First-principles data

- In4 P6 S18 [P2_1/c]: r²SCAN+rVV10 mean electron effective mass 0.42 m_e
- As1 O4 Tl3 [P6_3]: r²SCAN mean electron effective mass 0.41 m_e
- CsRb2YF6 [C2/m]: r²SCAN mean electron effective mass 0.55 m_e
- C11H16O2S5 [P2_1]: r²SCAN+rVV10 mean electron effective mass 21.00 m_e
- ZnSnSb2 [I-42d]: r²SCAN+rVV10 mean electron effective mass 0.03 m_e; vs experimental value: ZnSnSb2 (phase not stated): electron mass 0.025 m_e (300 K)
- Ag1 Br6 In1 Rb2 [P2_1/c]: r²SCAN+rVV10 mean electron effective mass 0.38 m_e
- Hf1 Pd4 Sb4 Ti2 [I-42m]: r²SCAN mean electron effective mass 1.60 m_e
- In3 O7 W1 [P1]: r²SCAN+U mean electron effective mass 0.43 m_e
- Dy2 S4 Sr1 [Pnma]: r²SCAN mean electron effective mass 0.54 m_e
- Ac1 Ag1 Ba1 S3 [Cmcm]: r²SCAN+rVV10 mean electron effective mass 0.71 m_e
- Nd1 P2 S7 Tl1 [P2_1/c]: r²SCAN+rVV10 mean electron effective mass 2.40 m_e
- CaBr2·H2O [Pnma]: r²SCAN+rVV10 mean electron effective mass 0.71 m_e
- Mg1 Mn1 O6 Si1 Zn1 [Cmce]: r²SCAN+U mean electron effective mass 2.40 m_e
- C16H18N2Zn [P-1]: r²SCAN+rVV10 mean electron effective mass 12.00 m_e
- Cl5 Fe1 Pb1 [C2/c]: r²SCAN+U+rVV10 mean electron effective mass 45.00 m_e
- Al2 Hg1 Se1 Te3 [P1]: r²SCAN+rVV10 mean electron effective mass 0.22 m_e